Simulation summary

Q: What does r2SCAN+rVV10 give for SrAg2NpCl8 (P-1)?
A: The local magnetic moment on Np is 2.86 μ_B.

Task: estimate the r2SCAN+SOC result for C4H5N5O4 (Pc).
Answer: spin-orbit-induced spin splitting in the valence band 0.00 meV and conduction-electron spin splitting 0.00 meV

Task: estimate the r²SCAN result for DyPdAs (Pnma).
Answer: volume per atom 19.1 Å3/atom

Task: estimate the r²SCAN result for Ti4TaIr5 (P4/mmm).
Answer: interband imaginary permittivity ε″ at 3 eV 24 and interband imaginary permittivity ε″ at 5 eV 15

Q: What does r²SCAN give for CrPt2Cu (P4/mmm)?
A: The Drude plasma frequency is 5.03 eV, the v_F,rms is 5.60 ×10⁵ m/s, the ρ_0 × λ is 11.9 ×10⁻¹⁶ Ω m², the minimum plasma frequency is 4.69 eV, the maximum plasma energy ħω_p is 5.19 eV and the ρ × λ (best axis) is 11.5 ×10⁻¹⁶ Ω m².

Task: estimate the HSE result for Cu8Fe2O5(PO4)4 (C2).
Answer: calculated energy band gap 2.38 eV

Task: estimate the r²SCAN result for Sr3Cu2RhO9 (P-3m1).
Answer: principal component of the electric field gradient at the copper site -1.16 ×10²¹ V/m², copper electric field gradient (EFG) asymmetry parameter 0.00, magnitude of e²qQ/h at the Cu site 6.15 MHz, highest NQR transition frequency for Cu 3.08 MHz, principal component of the electric field gradient at the rhodium site -0.137 ×10²¹ V/m² and rhodium electric field gradient (EFG) asymmetry parameter 0.00

Task: estimate the r²SCAN result for LuHfF7 (P21).
Answer: energy above hull (E_hull) 14 meV atom⁻¹, E_coh 6.08 eV per atom, ρ 6.04 g/cm³ and formation energy with SOC -4.200 eV per atom